First-principles data

PBEsol+D3 predicts that a sheet of 2H-SnS2 (P-3m1) (3 layers) has a me* of 0.37 m0.

r²SCAN predicts that a (11-20)-oriented surface of Nd2O2S (P-3m1) (3.9 Å film) has an ionization energy of 4.37 eV.